When antisite nitrogen on the boron sublattice in c-boron nitride (charge-state-specific ground-state geometry) is calculated with r²SCAN (remark: not checked against measurements), the relaxation volume (charge +1, Fermi level at the valence band top) is 1.6 Å³, the relaxation volume (charge +1, Fermi level at the conduction band bottom) is 2.1 Å³, the slope of the formation energy with tensile biaxial strain in the (001) plane (charge +1, Fermi level at the valence band top) is -62 meV/%, the slope of the formation energy with tensile strain under uniaxial stress along [110] (charge +1, Fermi level at the valence band top, minimum over orientations) is -106 meV/% and the slope of the formation energy with tensile strain under uniaxial stress along [110] (charge +1, Fermi level at the valence band top, maximum over orientations) is 44 meV/%.